V₄MoAl (P4/mmm), under 6 GPa; hybrid DFT (HSE06); volume 13.3 Å³/atom
NaLiCa₂SbP (Pm); PET-MAD-S 1.6 (machine-learned potential); volume 27.7 Å³/atom